Calculated properties

1. AgCu3Pd5Y9 (Cm), long dopant–dopant distance: DFT-r2SCAN D(E) averaged from about 0.4 eV below to about 0.4 eV above E_F 0.636 states/eV per atom
2. O5Ru2 (C2/c): r2SCAN+D3(BJ) D(E) averaged from about 0.4 eV below to about 0.4 eV above E_F 0.600 states/eV per atom
3. Cu7Zn (Fm-3m): r2SCAN+D3(BJ)-ATM D(E) averaged from about 0.4 eV below to about 0.4 eV above E_F 0.276 states/eV per atom
4. Co5NiSe8 (I-4m2), neutral Co vacancy (VCo) (4-fold site), calculated in a cell of 28 atoms: DFT-r2SCAN D(E) averaged from about 0.4 eV below to about 0.4 eV above E_F 0.588 states/eV per atom